Calculated properties

[HSE06 on r2SCAN geometries] a-InGaZnO4 at a low density of 5.24 g/cm³, O atom (bonded to 1 Ga and 2 Zn; to 1 In, 1 Ga and 1 Zn without the defect; 3.29 Å from the defect) at an O vacancy holding one H (charge -1; as H on metal; the missing O was bonded to 1 In, 1 Ga and 1 Zn; nearest metals In at 1.5 Å, Ga at 1.7 Å, Zn at 1.9 Å, Zn at 3.4 Å and Zn at 3.4 Å) (remark: such values missed their lab check; a learned potential made the glass; metals trap two of the electrons, and in HSE06 such forms are almost never as stable as charge +1): C_Q (e²qQ/h) of ¹⁷O = -4.45 MHz